Q: What does HISS give for a Si dangling bond (backed by two O and one Si) near the interface of SiO2 on Si0.75Ge0.25(110) strained to Si (1.4 Å into the amorphous SiO2 from interface 1, total charge 0, reaction: Si-H + NH3 → Si-NH2 + H2) (remark: one path at one site in one model; an end point may not be fully relaxed; more than one step, with one saddle converged; not checked against measurements)?
A: The transition-state energy relative to the isolated neutral passivated site and gas-phase NH3 is 1.29 eV.